Simulation summary

r2SCAN meta-GGA gives Cs2 F12 Sc1 Zn3 (space group R-3m) a colour CIELAB (L*) of 19, a colour CIELAB (a*) of 5, a colour CIELAB (b*) of 3 and a colour CIELAB (C*) of 6. r2SCAN meta-GGA gives Cu3 Na3 Sb2 (space group R-3m) a volume of 22 Å³ per atom.